- α-lead monoxide, under biaxial strain of +2.25% in the (001) plane, other dimensions fixed: LDA (remark: doubtful) hole effective mass (harmonic mean over directions) 1.511 mₑ
- YNbO4 (P21/c), +2.4% uniaxial strain along [001], other dimensions held: revPBE (remark: doubtful: the differences between the cells may be largely numerical noise or rounding) hole effective mass (harmonic mean over directions) 7.369 mₑ
- Ba2ZrSnO6 (P4/mmm): r2SCAN (remark: doubtful) hole effective mass (harmonic mean over directions) 1.396 mₑ
- zirconium(IV) bromide (ZrBr4) (P2/c), (001) biaxial strain, ε = +3%: LDA (remark: doubtful) hole effective mass (harmonic mean over directions) 1.092 mₑ